First-principles data

r²SCAN run on rock-salt SiC (space group Fm-3m), (331) surface finished: surface energy = 0.64 J/m2 [experiment: SiC (phase not stated): mean surface energy = 2.8 J/m² (ceramic)]
r2SCAN+U run on CoSeO4·H2O (space group C2/c) finished: volume = 10.7 Å³/atom
Boltzmann equation in r2SCAN+rVV10 run on AuCdCuSiTe4 (space group Pc) finished: share of the lattice thermal conductivity that is tunnelling between modes at 300 K by the Boltzmann equation in r2SCAN = 25.34 %, ratio of the best direction's lattice thermal conductivity to the worst's at 300 K by the Boltzmann equation in r2SCAN = 1.33, lattice thermal conductivity in its worst direction at 300 K by the Boltzmann equation in r2SCAN = 0.42 W/(m K), mean width of the phonons, as a share of their frequency, at 300 K by the Boltzmann equation in r2SCAN = 6.24 %, mean lattice thermal conductivity at 300 K by the Boltzmann equation in r2SCAN = 0.47 W/(m K)
r²SCAN run on Al4GaMg (space group Cmcm) finished: width of the hyperbolic range of photon energy = 0.00 eV, chroma C* = 0.0, lightness L* = 97, redness a* = 0.00, yellowness b* = 0.0, least plasma energy over polarisations = 7.49 eV
r2SCAN with independent particles and G0W0's gap run on Dy2S3 (space group Pnma), gap: G0W0, wavelength: 589, thickness: 500 finished: spread of the onset of absorption between polarisations = 0.49 eV, absorption coefficient at 589 nm = 0.00 per μm, limiting solar efficiency of a film 500 nm thick = 8.3 %, electronic permittivity by independent particles = 6.60 [experiment: Dy2S3 (γ, Th3P4-defect structure, I-43d): electronic permittivity = 7.8]
AMSET without the carriers' screening of phonons (r2SCAN's bands fitted to HSE06's, with spin-orbit coupling) run on CdGe6Te7 (space group R3m) finished: mobility with 10¹⁹ holes per cm³ at 600 K by AMSET = 19 cm²/(V s)
r²SCAN run on Be4SiC3 (space group P-4m2) finished: volume = 7.6 Å³/atom
r2SCAN, from the Fermi surface run on Pd2NiTi (space group P4/mmm) finished: mean plasma frequency = 2.63 eV
r2SCAN+rVV10 run on CsSbTe4 (space group P21/c) finished: density = 5.00 g/cm³, energy above competing phases = 66 meV/atom, cohesive energy = 2.63 eV/atom
r2SCAN+rVV10 run on Hg3TeI4 (space group Cc) finished: volume = 38.0 Å³/atom
r2SCAN's bands fitted to HSE06's (with spin-orbit coupling) run on stannite Cu2ZnGeS4 (space group I-42m) finished: band gap of the bands used, in HSE06 with spin-orbit coupling = 1.70 eV
r2SCAN+D4 run on GaSiSe (space group R-3m) finished: density = 4.21 g/cm³, energy above competing phases = 3 meV/atom
GGA-PBEsol run on Lu2Ge3O9 (space group P213), compare: mixture finished: band gap in PBEsol = 3.79 eV
r2SCAN+U run on AlGa3Mn2O8 (space group R-3m) finished: formation energy = -2.38 eV/atom
r²SCAN run on Sc3SiN (space group Pm-3m) finished: formation energy = -1.23 eV/atom
r2SCAN+rVV10 run on Bi3SrBa3 (space group R3c) finished: bulk modulus = 29 GPa
r²SCAN run on In2CdSiN4 (space group Pmn21) finished: magnetic moment = 0.00 μB/atom
r²SCAN run on Co4FeTiGe2 (space group I41/amd) finished: formation energy = -0.33 eV/atom
HSE06+D3 run on SnAlAuTe4 (space group C2) finished: calculated band gap = 0.63 eV
r2SCAN0 run on Cs2Ge4O9 (space group P212121) finished: calculated band gap = 6.03 eV
DD-RSH-CAM run on gamma-LiBO2 finished: calculated excess of the least direct gap over the band gap by DD-RSH-CAM = 0.03 eV
r2SCAN+rVV10 run on In3Br4 (space group Pm-3m) finished: bulk modulus = 27 GPa
r²SCAN run on GaMn3Ba2As4 (1 3 1) (space group C222) finished: surface energy = 0.52 J/m2
PBE0 run on ReCsO4 (space group P21/c) finished: magnetic moment = 0.00 μB/atom